DFT results

| compound | space group | theory | ordinary refractive index at 589 nm | refractive index along the c axis at 589 nm |
|---|---|---|---|---|
| CaIrTeO6 | P-31c | r2SCAN shifted to the HSE06 gap | 2.50 | 2.20 |